## amorphous InGaZnO4, Zn atom (with a share of the trapped electrons; neighbours O at 2.02, 2.05 and 2.09 Å; nearest metal Ga at 2.38 Å; 1.51 Å from the defect) at an O vacancy (charge 0; the missing O was bonded to 1 In, 1 Ga and 2 Zn; nearest metals Zn at 1.5 Å, Ga at 2.0 Å, Zn at 2.3 Å, In at 2.9 Å and Ga at 3.3 Å)
LAK ΔSCF on r2SCAN geometries results
remark: not checked against measurements; a learned potential made the glass
zinc 2p core-level binding energy minus its mean value in the film without defects: -0.04 eV

## amorphous InGa$_3$Zn$_2$O$_8$ capped with amorphous Al$_2$O$_3$, Zn atom (bonded to 4 O at 1.90 to 2.08 Å; 3.9 Å into the amorphous InGa3Zn2O8 from the interface) in a stack
r2SCAN ΔSCF on HSE06 geometries results
remark: atoms' shifts narrowly missed their lab check; one small model of the interface
ΔE$_B$(Zn 2p) referenced to the average line position inside the a-InGa$_3$Zn$_2$O$_8$ layer: 0.44 eV

## amorphous indium-zinc oxide (1:5 In:Zn), nearest metal to an H on metal at an O vacancy holding one H (charge -1; with two electrons trapped on metals)
LAK ΔSCF on r2SCAN geometries results
remark: not checked against measurements; a learned potential made the glass; without the cell's charged background, about 0.2 eV higher per unit of positive charge; most sites may ionize in a larger cell; most sites are probably less stable than at charge +1
average Zn 2p binding energy shift for 4 sites occupied by Zn, with respect to the Zn average in the defect-free film: 0.34 eV
minimum Zn 2p core-level shift (CLS) across 4 Zn sites, referenced to the mean Zn binding energy in the defect-free film: -0.13 eV
highest Zn 2p core-level shift among 4 Zn sites, relative to the mean Zn 2p binding energy of the defect-free film: 0.67 eV

## amorphous In-Ga-Zn oxide (In:Ga:Zn = 1:3:2), metal atom (of those within 4 Å) whose 1s level changes most at an O vacancy (charge +2)
LAK ΔSCF on r2SCAN geometries results
remark: not checked against measurements; a learned potential made the glass; without the cell's charged background, about 0.2 eV higher per unit of positive charge; most sites include a lasting rearrangement of the glass
average Zn 2p binding energy shift for 9 sites occupied by Zn, with respect to the Zn average in the defect-free film: 0.28 eV
minimum Zn 2p core-level shift (CLS) across 9 Zn sites, referenced to the mean Zn binding energy in the defect-free film: -0.62 eV
highest Zn 2p core-level shift among 9 Zn sites, relative to the mean Zn 2p binding energy of the defect-free film: 1.25 eV
mean Zn 2p core-level binding-energy shift over the 3 sites bonded to 3 O (relative to the Zn mean in the defect-free film): 0.80 eV
mean Zn 2p core-level binding-energy shift over the 4 sites bonded to 4 O (relative to the Zn mean in the defect-free film): -0.16 eV

## amorphous indium-zinc oxide (1:3 In:Zn), metal with a share of the trapped electrons at interstitial H (charge -1; with two electrons trapped on metals)
HSE06 ΔSCF on r2SCAN geometries results
remark: not checked against measurements; a learned potential made the glass; without the cell's charged background, about 0.2 eV higher per unit of positive charge; most sites may ionize in a larger cell; some sites include a lasting rearrangement of the glass; most sites are probably less stable than at charge +1
minimum Zn 2p core-level shift (CLS) across 9 Zn sites, referenced to the mean Zn binding energy in the defect-free film: -0.80 eV
highest Zn 2p core-level shift among 9 Zn sites, relative to the mean Zn 2p binding energy of the defect-free film: 0.07 eV

## amorphous In-Ga-Zn oxide (In:Ga:Zn = 4:2:3), Zn atom (neighbours O at 1.90, 2.00, 2.02 and 2.05 Å; nearest metal Zn at 2.91 Å; 2.43 Å from the defect) at interstitial H (charge +1; as a hydroxyl; nearest metals Zn at 2.3 Å, Zn at 2.4 Å, Zn at 2.8 Å, In at 2.9 Å and Zn at 2.9 Å)
LAK ΔSCF on r2SCAN geometries results
remark: not checked against measurements; a learned potential made the glass; without the cell's charged background, about 0.2 eV higher per unit of positive charge
zinc 2p core-level binding energy minus its mean value in the film without defects: 0.11 eV

## amorphous In-Ga-Zn oxide (In:Ga:Zn = 2:1:1), Zn atom (with a share of the trapped electrons; neighbours O at 2.00, 2.00 and 2.02 Å; nearest metal In at 2.85 Å; 1.43 Å from the defect) at an O vacancy (charge 0; the missing O was bonded to 2 In, 1 Ga and 1 Zn; nearest metals Zn at 1.4 Å, In at 2.3 Å, In at 2.4 Å, Ga at 2.4 Å and Zn at 3.5 Å)
HSE06 ΔSCF on r2SCAN geometries results
remark: not checked against measurements; a learned potential made the glass; it may ionize in a larger cell
zinc 2p core-level binding energy minus its mean value in the film without defects: -0.19 eV

## amorphous In-Ga-Zn oxide (In:Ga:Zn = 1:1:2), Zn atom (with a share of the trapped electrons; neighbours O at 1.98, 2.00 and 2.12 Å; nearest metal Zn at 2.74 Å; 4.29 Å from the defect) at interstitial H (charge -1; as a hydroxyl; nearest metals Zn at 2.4 Å, Zn at 2.4 Å, Zn at 2.5 Å, Ga at 2.8 Å and In at 3.0 Å)
HSE06 ΔSCF on r2SCAN geometries results
remark: not checked against measurements; a learned potential made the glass; it may ionize in a larger cell; metals trap two of the electrons, and in HSE06 such forms are almost never as stable as charge +1; without the cell's charged background, about 0.2 eV higher per unit of positive charge
zinc 2p core-level binding energy minus its mean value in the film without defects: -0.27 eV

## In-Ga-Zn oxide (amorphous, 2:1:2 metal atomic ratio), Zn atom (with a share of the trapped electrons; neighbours O at 2.01, 2.14 and 2.16 Å; nearest metal In at 2.66 Å; 2.72 Å from the defect) at interstitial H (charge -1; as a hydroxyl; nearest metals Zn at 2.5 Å, In at 2.6 Å, Ga at 2.6 Å, Zn at 2.6 Å and Zn at 2.7 Å)
HSE06 ΔSCF on r2SCAN geometries results
remark: not checked against measurements; a learned potential made the glass; it may ionize in a larger cell; metals trap two of the electrons, and in HSE06 such forms are almost never as stable as charge +1; without the cell's charged background, about 0.2 eV higher per unit of positive charge
zinc 2p core-level binding energy minus its mean value in the film without defects: 0.17 eV

## In-Ga-Zn oxide (amorphous, 2:2:1 metal atomic ratio), Zn atom (neighbours O at 1.88, 2.01 and 2.14 Å; H at 1.61 Å; nearest metal In at 3.27 Å; 1.61 Å from the defect) at interstitial H (charge -1; as H on metal; nearest metals Zn at 1.6 Å, In at 2.1 Å, Ga at 2.7 Å, In at 2.8 Å and In at 3.3 Å)
HSE06 ΔSCF on r2SCAN geometries results
remark: not checked against measurements; a learned potential made the glass; usually not the lowest form at this charge; includes a lasting rearrangement of the glass; without the cell's charged background, about 0.2 eV higher per unit of positive charge
zinc 2p core-level binding energy minus its mean value in the film without defects: -0.17 eV

## amorphous In-Ga-Zn oxide (In:Ga:Zn = 1:3:6), Zn atom (with a share of the trapped electrons; neighbours O at 1.92, 2.17 and 2.19 Å; nearest metal Ga at 2.45 Å; 1.56 Å from the defect) at an O vacancy (charge 0; the missing O was bonded to 1 Ga and 2 Zn; nearest metals Zn at 1.6 Å, Ga at 1.6 Å, Zn at 2.2 Å, Zn at 2.6 Å and Ga at 3.3 Å)
LAK ΔSCF on r2SCAN geometries results
remark: not checked against measurements; a learned potential made the glass
zinc 2p core-level binding energy minus its mean value in the film without defects: 0.25 eV

## In-Ga-Zn oxide (amorphous, 2:1:3 metal atomic ratio), Zn atom (neighbours O at 1.90, 1.96, 1.99 and 2.02 Å; nearest metal Zn at 2.83 Å), defect-free, quenched sample 2
LAK ΔSCF on r2SCAN geometries results
remark: not checked against measurements; a learned potential made the glass
zinc 2p core-level binding energy minus its mean value in the film without defects: 0.03 eV

## amorphous In$_3$GaZn$_2$O$_8$ capped with amorphous HfO$_2$, Zn atom (bonded to 3 O at 1.90 to 1.98 Å and 1 F at 1.99 Å; bonded to the added F; 1.4 Å into the amorphous In3GaZn2O8 from the interface) at an O vacancy with added F (charge +1; 0.6 Å into the amorphous In3GaZn2O8 from the interface) in a stack
PBEsol ΔSCF on HSE06 geometries results
remark: atoms' shifts narrowly missed their lab check; one small model of the interface; includes a wider rearrangement of the stack
ΔE$_B$(Zn 2p) relative to the same atom in the defect-free system: 0.62 eV
ΔE$_B$^initial(Zn 2p) vs. the same atom without the defect: 0.51 eV
screening part of the defect-induced Zn 2p core-level shift (same atom, with vs. without the defect): 0.11 eV

## amorphous gallium-zinc oxide (2:1 Ga:Zn), Zn atom (neighbours O at 1.89, 1.91, 2.05 and 2.05 Å; nearest metal Ga at 2.80 Å; 3.63 Å from the defect) at an O vacancy (charge +2; the missing O was bonded to 2 Ga and 2 Zn; nearest metals Ga at 1.8 Å, Zn at 2.3 Å, Zn at 2.6 Å, Ga at 2.6 Å and Zn at 3.0 Å)
HSE06 ΔSCF on r2SCAN geometries results
remark: not checked against measurements; a learned potential made the glass; includes a lasting rearrangement of the glass; without the cell's charged background, about 0.2 eV higher per unit of positive charge
zinc 2p core-level binding energy minus its mean value in the film without defects: 0.65 eV

## amorphous indium-zinc oxide (1:2 In:Zn), Zn atom (with a share of the trapped electrons; neighbours O at 1.99, 2.06 and 2.18 Å; nearest metal Zn at 2.65 Å; 3.79 Å from the defect) at interstitial H (charge -1; as a hydroxyl; nearest metals Zn at 2.4 Å, In at 2.4 Å, In at 2.8 Å, Zn at 3.0 Å and In at 3.0 Å)
r2SCAN ΔSCF results
remark: not checked against measurements; a learned potential made the glass; it may ionize in a larger cell; metals trap two of the electrons, and in HSE06 such forms are almost never as stable as charge +1; without the cell's charged background, about 0.2 eV higher per unit of positive charge
zinc 2p core-level binding energy minus its mean value in the film without defects: 0.52 eV

## amorphous In-Zn oxide (In:Zn = 2:1), Zn atom (neighbours O at 1.90, 1.97, 1.99 and 2.02 Å; nearest metal Zn at 2.78 Å; 2.25 Å from the defect) at an O vacancy (charge +2; the missing O was bonded to 3 In and 1 Zn; nearest metals In at 2.1 Å, In at 2.2 Å, Zn at 2.3 Å, In at 2.7 Å and Zn at 3.2 Å)
r2SCAN ΔSCF results
remark: not checked against measurements; a learned potential made the glass; includes a lasting rearrangement of the glass; without the cell's charged background, about 0.2 eV higher per unit of positive charge
zinc 2p core-level binding energy minus its mean value in the film without defects: -0.20 eV

## amorphous In-Ga-Zn oxide (In:Ga:Zn = 5:1:3), Zn atom (neighbours O at 1.93, 1.94 and 2.04 Å; H at 1.64 Å; nearest metal In at 2.75 Å; 1.64 Å from the defect) at an O vacancy holding one H (charge -1; as H on metal; the missing O was bonded to 3 In and 1 Zn; nearest metals In at 1.9 Å, Zn at 2.3 Å, In at 2.3 Å, In at 2.5 Å and In at 3.7 Å)
LAK ΔSCF on r2SCAN geometries results
remark: not checked against measurements; a learned potential made the glass; it may ionize in a larger cell; metals trap two of the electrons, and in HSE06 such forms are almost never as stable as charge +1; without the cell's charged background, about 0.2 eV higher per unit of positive charge
zinc 2p core-level binding energy minus its mean value in the film without defects: -0.66 eV

## amorphous In-Ga-Zn oxide (In:Ga:Zn = 1:1:4), Zn atom (with a share of the trapped electrons; neighbours O at 1.92 and 1.99 Å; nearest metal In at 2.63 Å; 1.77 Å from the defect) at an O vacancy holding one H (charge -1; as H on metal; the missing O was bonded to 1 In and 3 Zn; nearest metals Zn at 1.6 Å, Zn at 1.8 Å, In at 2.0 Å, Zn at 2.1 Å and Zn at 3.5 Å)
HSE06 ΔSCF on r2SCAN geometries results
remark: not checked against measurements; a learned potential made the glass; it may ionize in a larger cell; metals trap two of the electrons, and in HSE06 such forms are almost never as stable as charge +1; without the cell's charged background, about 0.2 eV higher per unit of positive charge
zinc 2p core-level binding energy minus its mean value in the film without defects: 0.22 eV

## In-Ga-Zn oxide (amorphous, 3:1:2 metal atomic ratio), Zn atom (neighbours O at 1.97, 1.99, 2.08 and 2.18 Å; H at 1.78 Å; nearest metal Zn at 2.82 Å; 1.78 Å from the defect) at interstitial H (charge -1; as H on metal; nearest metals Zn at 1.8 Å, In at 1.8 Å, Ga at 2.3 Å, Zn at 2.6 Å and In at 3.5 Å)
r2SCAN ΔSCF results
remark: not checked against measurements; a learned potential made the glass; usually not the lowest form at this charge; without the cell's charged background, about 0.2 eV higher per unit of positive charge
zinc 2p core-level binding energy minus its mean value in the film without defects: 0.21 eV

## amorphous gallium-zinc oxide (1:5 Ga:Zn), Zn atom (with a share of the trapped electrons; neighbours O at 1.89, 2.00 and 2.20 Å; nearest metal Ga at 2.35 Å; 4.73 Å from the defect) at interstitial H (charge -1; as a hydroxyl; nearest metals Zn at 2.4 Å, Zn at 2.4 Å, Zn at 2.4 Å, Ga at 2.9 Å and Zn at 2.9 Å)
HSE06 ΔSCF on r2SCAN geometries results
remark: not checked against measurements; a learned potential made the glass; metals trap two of the electrons, and in HSE06 such forms are almost never as stable as charge +1; without the cell's charged background, about 0.2 eV higher per unit of positive charge
zinc 2p core-level binding energy minus its mean value in the film without defects: -0.54 eV

## zinc(II) oxide, Cd incorporated on the Zn sublattice, charge 0, atom: Zn with 4 O at 1.97 to 1.99 Å, 5.2 Å from the defect
HSE06 ΔSCF on r2SCAN geometries results
remark: such values missed their lab check, which had only other elements
change in zinc 2p binding energy from its perfect-crystal value: 0.06 eV

## amorphous Ga-Zn oxide (Ga:Zn = 1:1), metal with a share of the trapped electrons at an O vacancy (charge 0)
HSE06 ΔSCF on r2SCAN geometries results
remark: not checked against measurements; a learned potential made the glass
highest Zn 2p core-level shift among 5 Zn sites, relative to the mean Zn 2p binding energy of the defect-free film: 0.38 eV
1σ width of the Zn 2p core-level shift (CLS) distribution for the 5 sites where that species is Zn: 0.26 eV